Calculated properties

[hybrid DFT (HSE06)] GeSb2Se2Te2, ultrathin sheet (remark: doubtful: the k-points may have missed a band edge, or a crossing of bands): ionization potential = 5.28 eV
[DFT (LDA)] NbS2Cl2, ultrathin sheet, constrained to the NbS2Br2 lattice: ionization potential = 5.93 eV
[DFT-PBEsol] antimony oxybromide, ultrathin sheet: ionization potential = 6.38 eV
[HSE06@PBE] WMoO6, ultrathin sheet (remark: doubtful): ionization potential = 9.37 eV
[DFT-PBE] PbCl2, sheet: ionization potential = 7.34 eV
[DFT (r2SCAN)] SnGe5Te3Se3, ultrathin sheet (remark: doubtful): ionization potential = 4.73 eV
[DFT-PBE] InGaS3, ultrathin sheet, constrained to the InGaSe3 lattice (remark: doubtful): ionization potential = 7.06 eV
[PBE+D3(BJ)] InSbTe3, ultrathin sheet (remark: doubtful): ionization potential = 5.18 eV
[HSE06@PBE] ZnSnBr6, ultrathin sheet: ionization potential = 7.92 eV
[HSE06@PBE] molybdenum ditelluride, ultrathin sheet, uniaxial strain of +4.5% in the sheet plane, transverse to the shortest primitive vector, no Poisson relaxation: ionization potential = 5.01 eV
[DFT (LDA)] Bi3SbTe6, sheet, +0.8% biaxial strain in its plane: ionization potential = 5.54 eV
[PBE+D3] indium(III) telluride, ultrathin sheet, constrained to the Sb2Te3 lattice: ionization potential = 4.74 eV
[HSE06@PBE] germanium selenide, ultrathin sheet: ionization potential = 4.38 eV
[PBE0@PBE] Bi3AsSeSTe4, sheet, on the lattice of Bi3SbSeSTe4 (remark: doubtful): ionization potential = 5.84 eV
[PBE+D3(BJ)] antimony telluride, ultrathin sheet, biaxial strain ε∥ = +0.5%: ionization potential = 4.94 eV
[DFT-PBE] SnGeSb4S8, ultrathin sheet (remark: doubtful): ionization potential = 6.02 eV
[rSCAN] cadmium oxide, ultrathin sheet (remark: doubtful): ionization potential = 4.22 eV
[DFT-PBE] CdAs2SnS6, ultrathin sheet, constrained to the CdP2SnS6 lattice: ionization potential = 5.55 eV
[DFT (LDA)] copper(I) tetrathiomolybdate, ultrathin sheet: ionization potential = 5.90 eV
[HSE06@PBE] germanium telluride, ultrathin sheet, biaxial strain ε∥ = +3%: ionization potential = 4.54 eV
[HSE06@PBE] HfZrSe4, ultrathin sheet: ionization potential = 6.03 eV
[DFT-PBEsol] BiSbS3, ultrathin sheet, constrained to the BiSbSe3 lattice: ionization potential = 6.31 eV
[revPBE] BiSb3S6, ultrathin sheet (remark: doubtful): ionization potential = 5.20 eV
[PW91] H2MnO2, ultrathin sheet, biaxial strain ε∥ = +2%: ionization potential = 2.25 eV
[HSEsol] SnGeSSe, ultrathin sheet (remark: doubtful): ionization potential = 4.97 eV
[hybrid DFT (HSE06)] PbTaVS6, ultrathin sheet: ionization potential = 6.43 eV
[DFT-PBE] SnBiSbTe4, ultrathin sheet: ionization potential = 5.06 eV
[DFT-PBE] SnPtSe4, ultrathin sheet: ionization potential = 5.50 eV
[DFT (LDA)] HfZrSn2S8, ultrathin sheet: ionization potential = 6.80 eV
[hybrid DFT (HSE06)] VReS4, ultrathin sheet, uniaxial strain εxx = +3%, x ∥ shortest lattice vector: ionization potential = 6.06 eV
[DFT (LDA)] Ga4N3Cl3, ultrathin sheet, uniaxial strain εxx = +2%, x ∥ shortest lattice vector (remark: doubtful): ionization potential = 6.84 eV
[DFT (r2SCAN)] indium monofluoride, ultrathin sheet: ionization potential = 5.08 eV